Simulation summary

compound	case	method	Y-O distance (bond to the leaving group) [Å]	magnitude of the imaginary frequency [cm-1]
Y2O3 model cluster YCl2(H2O)-OY(OH)2(H2O) at the second transition state of its yttrium–oxygen bond scission by HCl in aqueous medium	3 further explicit waters, etchant at 1 mol/L, its parts already together, a path on which the metal first binds the new group; at this point: Y-O breaks	B3LYP-D4/C-PCM	3.178	99